Simulation summary

Within PET-MAD-S 1.6 (machine-learned potential), Na₂PbS₂ (P3̄m1) is found to have a lowest ω_opt(Γ) (< 0 if imaginary) of 46.95 cm⁻¹.